Within PET-OMAD-S+D3(BJ) (machine-learned potential), a neutral P vacancy defect (v_P) (site 7 of 7) in GaAl7P7As [Cm] (relative to the pure elements, supercell of 32 atoms) is found to have a defect formation energy of 3.4 eV.
Within PBEsol, a neutral Sc-on-Li antisite in LiScTi2O6 [R3] (40-atom cell) is found to have a total spin magnetic moment of the cell of 2 μ_B and a largest single-site spin moment (m_max) of 0.218 μ_B.
HfZr3Sb2P2 [Cm] was studied in BEEF-vdW, where its N(E) within ~0.4 eV of E_F equals 0.317 states/eV per atom.
A Cu substitutional on Ni (Cu_Ni) in Ni2HfGe2 [I4/mmm] (x_Cu = 25%) was studied in r2SCAN, where its N(E) within ~0.4 eV of E_F equals 0.453 states/eV per atom.
Within rVV10, a sheet of Cu2SnCl6 [R-3] (2 layers) is found to have a harmonic mean of the directional hole effective masses of 1.938 m_0.
FeIr3Ag2Rh10 [P4mm] (intermediate pair configuration) was studied in BEEF-vdW (remark: doubtful), where its total spin magnetic moment of the cell equals 4.597 μ_B.
Within r²SCAN+rVV10, a neutral Mo-on-Te antisite (site 2 of 5) in WMo3Se3Te5 [P1] (24-atom cell) is found to have a total spin magnetic moment of the cell of 2 μ_B and a largest single-site spin moment (m_max) of 1.710 μ_B.
Within HSE06, the (11-20) facet of HfZrCSb [P-3m1] (6.8 Å thick film) is found to have a computed energy gap of 0.0 eV.
The (100) facet of CaRuCuSi2 [I-4m2] (6.0 Å thick film) was studied in PET-MAD-S 1.6 (machine-learned potential), where its surface energy equals 1.5 J m-2.
An Al substitutional on Ga (Al_Ga) in Ta2MoGa [P4/mmm] (1 out of 8) was studied in PBEsol, where its substitution energy equals 0.1 eV.
Within GW (G₀W₀@r²SCAN), a Nb substitutional on Zr (Nb_Zr) in Tl2ZrBr6 [R-3] (1 out of 4) is found to have a computed largest eigenvalue gap in the neighborhood of the Fermi level of 1.776 eV and a computed E_gap (HOMO-LUMO) of 1.480 eV.
MgHfZr3N5 [Cm] was studied in r2SCAN (remark: doubtful), where its formation energy per atom equals -1.9 eV atom⁻¹.
Within r²SCAN+rVV10, a S substitutional on O (S_O) (site 3 of 3) in La3SnO3 [P-1] (1 out of 12) (remark: doubtful) is found to have a N(E) within ~0.4 eV of E_F of 0.213 states/eV per atom.
Within PBEsol, PdZn5 [P-62m] is found to have a lowest zone-center optical phonon frequency (negative if imaginary) of 109.2 cm-1.
The (001) surface of Rh2WO6 [P42/mnm] (18.0 Å film) was studied in r2SCAN, where its mean nearest-neighbor separation equals 1.928 Å, its film thickness measured between the outermost atomic centers equals 16.46 Å and its smallest interatomic separation equals 1.809 Å.
A neutral Se vacancy (next to 3 Bi and 2 Sb) in a sheet of Bi2Sb2S3Se3 (30-atom cell) was studied in PBEsol (remark: doubtful: it relaxed to a cell whose proportions differ from the given one's by over 8%), where its electron affinity χ equals 4.6 eV.
The (11-20) surface of Sn4GeTe5 [R-3m] (6.6 Å film) was studied in r2SCAN (remark: doubtful: the cells may differ in a second way, such as a distortion that only some of them made, so their differences needn't come from the stated change), where its E_vac − E_VBM equals 4.5 eV.
Within PBEsol, a neutral Na vacancy defect (v_Na) in CsNaSe [P4/nmm] (relative to the pure elements, supercell of 24 atoms) is found to have a defect formation energy of 2.7 eV.
The (100) surface of NbWB [Cmcm] (4.9 Å film) was studied in r2SCAN, where its N(E) within ~0.2 eV of E_F equals 0.761 states/eV per atom.
Within r²SCAN+SOC, the (100) surface of ZrAu3 [Pmmn] (4.8 Å film) (remark: doubtful) is found to have a N(E) within ~0.2 eV of E_F of 0.616 states/eV per atom.
A neutral Ga-on-Pd antisite in YRh2PdGa4 [R-3m] (32-atom cell, from the pure elements) was studied in rev-vdW-DF2 (remark: doubtful: it includes the strain energy of another functional's geometry), where its defect formation energy equals 2.1 eV.
The (100) surface of Mg3S2Se [Immm] (9.3 Å film) was studied in r²SCAN+SOC, where its E_vac − E_VBM equals 5.1 eV.
A neutral La vacancy defect (v_La) (site 2 of 2) in LaGe3 [R-3m] (simulation box of 48 atoms) was studied in PBEsol, where its average outward displacement of the defect's nearest neighbors equals -0.183 Å and its displacement d_max of the most displaced host atom equals 0.281 Å.
Within r2SCAN, the (010) facet of InAlBSb3 [Imm2] (4.2 Å thick film) is found to have a computed energy gap of 0.7 eV.